Simulation summary

## RuAl2 (I4/mmm, no. 139)
r2SCAN meta-GGA results
bulk modulus: 185 GPa

## LiMoO2 (C2/m, no. 12)
r2SCAN+U results
bulk modulus: 103 GPa

## ordered Sn0.5Ge0.5Se (R3m, no. 160)
r2SCAN meta-GGA results
bulk modulus: 30 GPa

## ZnAlSbTe (Pmm2, no. 25)
r2SCAN+rVV10 results
bulk modulus: 53 GPa

## Ti3MnNi12H4 (P4/mmm, no. 123)
r2SCAN meta-GGA results
bulk modulus: 203 GPa

## Ba3HgAl2O5Te (P2_13, no. 198)
r2SCAN meta-GGA results
bulk modulus: 75 GPa

## Cs2ZnSnTe4 (C2/c, no. 15)
r2SCAN+rVV10 results
bulk modulus: 19 GPa

## Na2Sr2N (P-3m1, no. 164)
r2SCAN+rVV10 results
bulk modulus: 16 GPa

## Ba2Hf2Si3O12 (P2_12_12_1, no. 19)
r2SCAN meta-GGA results
bulk modulus: 76 GPa

## BiSnSe3 (R3m, no. 160)
r2SCAN+rVV10 results
bulk modulus: 37 GPa

## MgGeSe3 (Pm, no. 6)
r2SCAN meta-GGA results
bulk modulus: 26 GPa

## Zn6As2Se3 (I-4m2)
r2SCAN+rVV10 results
bulk modulus: 69 GPa

## CsBa4SrTa3Nb3O18 (Pmm2, no. 25)
r2SCAN meta-GGA results
bulk modulus: 186 GPa

## Zr2TiS3Cl3 (Pmmn, no. 59)
r2SCAN+rVV10 results
bulk modulus: 40 GPa

## MgNiMnF6 (P2_1/c, no. 14)
r2SCAN+U results
bulk modulus: 99 GPa

## CsKMg2H2F4 (Pmmm, no. 47)
r2SCAN+rVV10 results
bulk modulus: 61 GPa

## NaAgGeS3 (Cc, no. 9)
r2SCAN meta-GGA results
bulk modulus: 41 GPa

## Hf2NbAl (Cmcm)
r2SCAN meta-GGA results
bulk modulus: 127 GPa

## Ta3V3C (Fd-3m, no. 227)
DFT (PBEsol) results
bulk modulus: 235 GPa

## NaYCd2Te2Se2 (P-3m1, no. 164)
r2SCAN+rVV10 results
bulk modulus: 40 GPa

## Mg2GeP2Se (I-4m2)
r2SCAN+rVV10 results
bulk modulus: 64 GPa

## CdIn2SnAs4 (I-4, no. 82)
r2SCAN+rVV10 results
bulk modulus: 59 GPa

## MgHf2RhPd2Sb3 (P3m1)
r2SCAN meta-GGA results
bulk modulus: 121 GPa

## Mg2Hg (I4/mmm)
r2SCAN meta-GGA results
bulk modulus: 52 GPa